DFT results

Within LAK on r²SCAN geometries, an In atom (neighbours O at 2.03, 2.09, 2.10, 2.16 and 2.37 Å; nearest metal In at 3.09 Å; 2.66 Å from the defect) at interstitial H (charge +1; as a hydroxyl; nearest metals In at 2.6 Å, In at 2.6 Å, In at 2.7 Å, In at 2.8 Å and Zn at 3.5 Å) in In-Ga-Zn oxide (amorphous, 5:1:6 metal atomic ratio) (remark: such values missed their lab check, which had only other elements; a learned potential made the glass; includes a lasting rearrangement of the glass) is found to have a quadrupole coupling C_Q of ¹¹⁵In of -265 MHz and a field-gradient asymmetry η of 0.49.
the gas-phase dissociative ionization e⁻ + MoOF → MoF⁺ + O + 2 e⁻ was studied in ωB97M-V//ωB97X-D3(BJ) (remark: not checked against measurements; unsure, as CCSD(T) disagrees), where its thermochemical threshold energy at 0 K equals 14.18 eV.
the gas-phase dissociative electron attachment e⁻ + TiCl2(NMe2) → TiCl(NMe2)⁻ + Cl was studied in B2GP-PLYP-D3(BJ)//ωB97X-D3(BJ) (remark: not checked against measurements; a ground state's spin is unsure; spin-contaminated), where its thermochemical threshold energy at 0 K equals 4.42 eV.
a single ruthenium adatom on ruthenium (0001) with zinc on a quarter of the top-layer lattice sites was studied in r²SCAN+rVV10 (remark: not checked against measurements; the slab's magnetism may be an artefact; the added element's arrangement is assumed), where its hopping diffusion barrier in the easiest direction equals 1.043 eV.
Within a collision-limit estimate on ωB97M-V//PBE0-D3(BJ), the gas-phase reaction GeMe → Ge + Me (remark: not checked against measurements) is found to have a log10 of an upper bound on the high-pressure rate constant in s⁻¹ (200 °C) of -12.1, a log10 of an upper bound on the high-pressure rate constant in s⁻¹ (300 °C) of -7.3 and a log10 of an upper bound on the high-pressure rate constant in s⁻¹ (400 °C) of -3.8.
the gas-phase reaction Rh(MeCp)(cod) → Rh(cod) + MeCp (cod: 1,5-cyclooctadiene) was studied in a collision-limit estimate on ωB97M(2)//PBE0-D3(BJ) (remark: not checked against measurements; far from the other functionals), where its log10 of an upper bound on the high-pressure rate constant in s⁻¹ (200 °C) equals -26.5, its log10 of an upper bound on the high-pressure rate constant in s⁻¹ (300 °C) equals -18.2 and its log10 of an upper bound on the high-pressure rate constant in s⁻¹ (400 °C) equals -12.4.
One Ar atom in compacted amorphous SiO2 (at one supercell's bottleneck, ringed by 10 Si and 10 O atoms and centred 1.99 Å from the nearest atom of the empty host, with a closest Ar–O contact of 2.53 Å) was studied in r²SCAN+rVV10 (remark: not checked against measurements; the glass is a bond-switching model), where its barrier to permeation (highest point of the easiest path through the glass, relative to the free gas) equals 2.33 eV, its barrier to diffusion (highest point of the easiest path through the glass, relative to the lowest site) equals 2.30 eV and its zero-point correction to the barrier to permeation equals 0.03 eV.
Within ωB97M-V//ωB97X-D3(BJ), the loss of H⁻ from RuHF2 on gas-phase electron attachment to leave neutral RuF2 (remark: not checked against measurements) is found to have a thermochemical threshold energy at 0 K of 1.55 eV.
the aqueous equilibrium [Co(H2O)6]²⁺ + C10H12N2O8⁴⁻ ⇌ [Co(C10H12N2O8)(H2O)]²⁻ + 5 H2O (ligand, in any protonation state: ethylenediaminetetraacetate) was studied in PBE0-D3(BJ)/SMD//B3LYP-D4 with 12 explicit outer waters (remark: the same calculation in ωB97M-V/SMD missed its lab check; the method's mean absolute error on like measurements is 2.2 log units), where its log10 of the binding constant at 25 °C equals 35.2.
Within HSE, low-density amorphous InGaZnO4 (5.24 g/cm³) with one O atom replaced by N (original site bonds O–Ga 1.91 Å, O–Zn 1.95 Å, O–In 2.17 Å, E_F = E_CBM, chemical potentials from ½N2 and ½O2) (remark: a learned potential made the glass; not checked against measurements, and a related check on crystals missed; a single hole may be bound too weakly; one site in one model) is found to have a formation energy (charge 0) of 4.44 eV.
Within RPBE//rev-vdW-DF2, the bond-breaking step HCOOH* → HCOO* + H* on fluorine-precovered molybdenum (110), 10.7 F nm⁻² (slab area 1.12 × 10⁻¹⁴ cm² per cell) (remark: not checked against measurements; the layer rearranges into a higher form than its reference, and a lower one may exist; the layer has a lower arrangement that the search missed) is found to have a reaction energy (each species adsorbed separately) of -0.99 eV.
Within HSE, Ba_C in 4H-silicon carbide (P63mc, #186) (site 2b, first coordination shell 4 × Si, average site–Si distance 1.88 Å) is found to have a distance from the Ba atom to its nearest neighbour, Si (charge +5) of 2.70 Å, a displacement of the Ba atom from the lattice site (charge +5) of 0.04 Å, a distance from the Ba atom to its nearest neighbour, Si (charge +4) of 2.69 Å, a displacement of the Ba atom from the lattice site (charge +4) of 0.12 Å, a distance from the Ba atom to its nearest neighbour, Si (charge +3) of 2.72 Å and a displacement of the Ba atom from the lattice site (charge +3) of 0.06 Å.
A Zn atom (bonded to 5 O; 2.82 Å from the defect) at interstitial H (charge -1; as H on metal; nearest metals Zn at 1.6 Å, In at 2.3 Å, In at 2.5 Å, Zn at 2.8 Å and In at 3.1 Å) in a-In-Zn-O (cation ratio In:Zn = 1:2) was studied in r²SCAN (remark: such values missed their lab check; a learned potential made the glass; the structure isn't a minimum in HSE06; usually not the lowest form at this charge; includes a lasting rearrangement of the glass), where its quadrupole coupling C_Q of ⁶⁷Zn equals 13.2 MHz and its field-gradient asymmetry η equals 0.77.
the gas-phase ligand exchange Al(CH3CH(CH3)O)(CH3)2 + Zn(C2H5)2 → Al(CH3CH(CH3)O)(C2H5)(CH3) + Zn(C2H5)(CH3) was studied in PBE0-D3(BJ)//ωB97X-D3(BJ) (remark: not checked against measurements), where its reaction enthalpy at 298 K equals -2.0 kJ/mol.
Within r²SCAN+rVV10, a single Cu adatom on Ag-substituted Ta(110) (Ag in 1/4 of the top layer) (remark: this method missed its lab check on metal adatoms; the added element's arrangement is assumed) is found to have an adsorption energy from the free atom (negative if bound) of -3.881 eV.
P-for-Al substitution at the Σ9 (221)[1-10] STGB of CsCl-type RuAl (A = 0.80 nm² per solute) was studied in r²SCAN (remark: not checked against measurements), where its segregation energy from a substitutional site in bulk RuAl (negative if bound) (most stable site) equals -0.63 eV.